Ba2ThAg2Se5 in C2/m, monoclinic, (010) face, 8.7 Å film / r2SCAN+SOC (remark: doubtful: it includes the strain energy of another functional's geometry) / specific surface energy 0.63 J m⁻²
BaPdO3 in C2/m, monoclinic, (100) face, 14.6 Å film / MACE-MPA-0+D3(BJ) (machine-learned potential) / specific surface energy 0.67 J m⁻²
Pd2Au3Sn2 in C2/m, monoclinic, (010) face, 8.7 Å film / HSE12s (remark: doubtful: it includes the strain energy of another functional's geometry) / specific surface energy 0.95 J m⁻²
AlB2P2As in C2, (100) surface, 5.1 Å film / hybrid DFT (HSE06) / specific surface energy 1.32 J m⁻²
La2Cu6P3 in P-62m, hexagonal, (10-10) face, 6.2 Å film / hybrid DFT (HSE06) (remark: doubtful: it includes the strain energy of another functional's geometry) / specific surface energy 1.02 J m⁻²
rock-salt SnSe in Fm-3m, cubic, (110) face, 12.6 Å film / MACE-MPA-0 (machine-learned potential) / specific surface energy 0.18 J m⁻²
Ru5Pt2 in Immm, orthorhombic, (010) face, 9.5 Å film / DFT (r2SCAN) / specific surface energy 2.91 J m⁻²
LuNi in Pnma, orthorhombic, (010) face, 6.0 Å film / r2SCAN+rVV10 / specific surface energy 1.76 J m⁻²
CsCuBr3 in I4/mmm, tetragonal, (100) face, 11.0 Å film / r2SCAN+SOC (remark: doubtful: it includes the strain energy of another functional's geometry) / specific surface energy 0.14 J m⁻²
Fr2AgAuCl6 in I4/mmm, (100) surface, 14.5 Å film / hybrid DFT (HSE06) / specific surface energy 0.09 J m⁻²
ZrCoGe in Pnma, (001) surface, 3.6 Å film / hybrid DFT (HSE06) (remark: doubtful: it includes the strain energy of another functional's geometry) / specific surface energy 2.35 J m⁻²
Hf3ZnO in Cmcm, orthorhombic, (110) face, 6.4 Å film / vdW-DF3-opt1 (remark: doubtful: it includes the strain energy of another functional's geometry) / specific surface energy 2.12 J m⁻²